With ωB97X-D3(BJ), we obtain for an intermediate of the gas-phase reaction Ru(C2H5)Cp(CO)2 + Si(NH2)(OSiH3)3 → Ru(NHSi(OSiH3)3)Cp(CO)2 + C2H6 (singlet, in which the incoming O or N is bound to a CO's carbon; second reactant: a molecular model of an amino group on oxide; surface modeled: silicon oxynitride) a H–C distance (bond formed in the reaction) of 1.10 Å and a H-C MBO (bond formed on reaction) of 0.95. Calculations on the transition state of the gas-phase protolysis Al(CH3CH(CH3)O)(CH3)(OH) + H2O → Al(CH3CH(CH3)O)(OH)2 + CH4 (reaction path with spin multiplicity 1) with ωB97X-D3(BJ) yield a d(H–C) of the forming bond of 1.49 Å and a Mayer bond order of the forming H-C bond of 0.37. With ωB97X-D3(BJ), we obtain for the transition state of the gas-phase protolysis W(CH3)5(NH2) + NH3 → W(CH3)4(NH2)2 + CH4 (singlet path) a d(H–C) of the forming bond of 1.37 Å and a Mayer bond order of the forming H-C bond of 0.46. With ωB97X-D3(BJ), we obtain for the Sn(CH3)4 + HCl → Sn(CH3)3Cl + CH4 TS (protolysis, gas phase) (reaction path with spin multiplicity 1) a d(H–C) of the forming bond of 1.35 Å and a Mayer bond order of the forming H-C bond of 0.42. With ωB97X-D3(BJ), we obtain for the transition state of the gas-phase protolysis Al(CH3CH(CH3)O)(CH3)2 + CH3C(O)OH → Al(CH3CH(CH3)O)(CH3C(O)O)(CH3) + CH4 (reaction path with spin multiplicity 1) a d(H–C) of the forming bond of 1.47 Å and a Mayer bond order of the forming H-C bond of 0.41.